Computed values

At the hybrid DFT (HSE06) level, the (010) surface of Sc2Zr2O7 (space group C2/m) (8.9 Å film) shows an E_vac − E_VBM of 7.89 eV.

According to HSEsol+SOC, the (100) surface plane of SrB2C2 (space group No. 127) (13.5 Å film) has an E_vac − E_VBM of 4.39 eV.

At the hybrid DFT (HSE06) level, a (11-20)-oriented film of FrLuS2 (about 8 Å thick (on the ordered crystal's own axes)) shows an E_vac − E_VBM of 4.74 eV.

At the rev-vdW-DF2 level, a free-standing 2D crystal of ZrSSe (remark: doubtful) shows an E_vac − E_VBM of 5.90 eV.

According to hybrid DFT (HSE06), the (010) surface plane of BaSnS3 (space group No. 62) (7.9 Å film) has an E_vac − E_VBM of 6.05 eV.

At the optB88-vdW level, a free-standing 2D crystal of NaTaOCl4 (space group No. 12) (2 layers) (remark: doubtful: the cells may differ in a second way, such as a distortion that only some of them made, so their differences needn't come from the stated change) shows an E_vac − E_VBM of 7.87 eV.

At the DFT-PBEsol level, the (10-10) surface plane of MgCN2 (space group No. 166) (4.7 Å film) shows an E_vac − E_VBM of 3.80 eV.

According to DFT (LDA), the (11-20) surface of Al5PSb4 (space group R3m) (6.4 Å film) has an E_vac − E_VBM of 5.08 eV.

At the hybrid DFT (HSE06) level, I_Br in a sheet of YFBr2 (1 in 18) shows an E_vac − E_VBM of 7.82 eV.

According to SG4, a free-standing 2D crystal of Mo3S2Se3Te (space group No. 8) (2 layers) (remark: doubtful) has an E_vac − E_VBM of 4.17 eV.

According to DFT-PBEsol, the (110) surface plane of HfO2 (space group No. 29) (7.2 Å film) has an E_vac − E_VBM of 5.83 eV.

At the hybrid DFT (HSE06) level, the (100) surface plane of GaAl3BAs5 (space group No. 44) (7.7 Å film) shows an E_vac − E_VBM of 5.41 eV.

According to r2SCAN+rVV10, a free-standing 2D crystal of TiCl2 (space group No. 160) (2 layers) has an E_vac − E_VBM of 4.39 eV.

At the DFT (LDA) level, the (010) surface of Ga4NP2As (space group Cm) (3.7 Å film) shows an E_vac − E_VBM of 5.86 eV.

At the DFT-PBEsol level, the (010) surface plane of CuZnGaSe3 (space group No. 8) (4.0 Å film) shows an E_vac − E_VBM of 5.13 eV.

According to r2SCAN+D3(BJ), a free-standing 2D crystal of Te2As2S (space group No. 2) (2 layers) has an E_vac − E_VBM of 5.32 eV.

At the DFT (r2SCAN) level, the (11-20) surface plane of SrMg2H6 (space group No. 162) (10.2 Å film) (remark: doubtful: the cells may differ in a second way, such as a distortion that only some of them made, so their differences needn't come from the stated change) shows an E_vac − E_VBM of 5.61 eV.

At the hybrid DFT (HSE06) level, the (010) surface of Mg2AgInSe4 (space group Cm) (4.3 Å film) shows an E_vac − E_VBM of 6.35 eV.

At the HSE12s level, the (100) surface of GdVO4 (space group I41/amd) (10.8 Å film) shows an E_vac − E_VBM of 8.58 eV.

At the optB86b-vdW level, the (010) surface plane of Sr2GeO4 (space group No. 70) (5.2 Å film) shows an E_vac − E_VBM of 5.57 eV.

According to DFT (r2SCAN), the (100) surface plane of Cd2OSe (space group No. 62) (6.0 Å film) has an E_vac − E_VBM of 5.14 eV.

At the hybrid DFT (HSE06) level, the (110) surface of La3AuS6 (space group P-1) (14.2 Å film) (remark: doubtful: the cells may differ in a second way, such as a distortion that only some of them made, so their differences needn't come from the stated change) shows an E_vac − E_VBM of 6.07 eV.

At the SCAN level, the (110) surface plane of AlAs (12.1 Å film) shows an E_vac − E_VBM of 5.60 eV. When AlAs (F-43m) is measured, the ionisation energy is 6 eV.

At the DFT (LDA) level, the (110) surface plane of Na3BiO4 (space group No. 13) (8.5 Å film) (remark: doubtful: the cell's symmetry or starting geometry may have kept it from a lower structure) shows an E_vac − E_VBM of 4.60 eV.